Compound	Symmetry	Theory	Result
Sr₃Ra₃Te₂O₄	P1̄	GGA-PBEsol	electron effective mass m* 0.26 m0
IrAgCu2	Pmm2	GGA-PBEsol	ν_VRH 0.382; longitudinal wave velocity of the polycrystalline aggregate 4.446 km s⁻¹; polycrystalline transverse sound velocity 1.944 km s⁻¹; Debye temperature from elastic constants 274.2 K